DFT results

At the PET-OMAD-S (machine-learned potential) level, a neutral interstitial Li atom in 1T-platinum diselenide (under +2.4% of biaxial strain in the (0001) plane, 27-atom cell, Se-rich) (remark: doubtful: it includes the strain energy of another functional's geometry) shows a formation energy E$_{f}$ of -1.14 eV.

According to DFT (PBE), a neutral vacancy on the Hf sublattice (site 1 of 2) in ordered Hf$_{0.75}$Ti$_{0.25}$C (R-3m) (32-atom cell, from the pure elements) (remark: doubtful: it includes the strain energy of another functional's geometry) has a formation energy E$_{f}$ of 9.57 eV.

According to SevenNet-l3i5 (machine-learned potential), a neutral Ga self-interstitial in ordered Al$_{0.5}$Ga$_{0.5}$F$_{3}$ (R-3) (32-atom cell, from the pure elements) has a formation energy E$_{f}$ of 3.42 eV.

According to DFT (r2SCAN), a neutral vacancy on the Al sublattice (site 5 of 5) in ordered W$_{0.5}$Mo$_{0.5}$Al$_{5}$ (P312) (36-atom cell, from the pure elements) has a formation energy E$_{f}$ of 2.21 eV.

According to DFT (PBEsol), a neutral Ga-on-In antisite (site 2 of 4) in In4GaAlP6 (P1) (36-atom cell, from the pure elements) has a formation energy E$_{f}$ of -0.33 eV.

According to MACE-MPA-0 (machine-learned potential), a neutral vacancy on the P sublattice (site 1 of 3) in ordered AlP$_{0.75}$As$_{0.25}$ (Pm) (32-atom cell, from the pure elements) has a formation energy E$_{f}$ of 3.71 eV.

At the DFT (r2SCAN) level, a neutral vacancy on the Zr sublattice in Pd$_{2}$ZrSrSb$_{2}$ (R3m) (24-atom cell, from the pure elements) (remark: doubtful: it includes the strain energy of another functional's geometry) shows a formation energy E$_{f}$ of 3.20 eV.

At the MACE-MPA-0 (machine-learned potential) level, a neutral C-on-Si antisite defect (site 5 of 6) in MoSi$_{3}$C$_{4}$ (Cm) (32-atom cell, from the pure elements) shows a formation energy E$_{f}$ of 4.15 eV.